r2SCAN predicts that CoGeS (space group Pbca) has an average volume per atom of 14.2 A^3/atom.